Calculated properties

Crystal & Symmetry & System & Functional & Result \\
\hline
V$_{3}$Te$_{2}$Se$_{4}$ & Cm & - & PBEsol+DMFT & max. long-lived d moment (PM state) 0.568 μ_B; maximum equal-time d-shell moment 1.962 μ_B; mass enhancement factor 1.448 \\
L12 SnNi$_{3}$ & - & Ca replacing Ni ($\mathrm{Ca_{Ni}}$), x_Ca = 4.17% & GGA-PBEsol & density of states within about 0.4 eV of the Fermi energy 0.655 states/eV per atom \\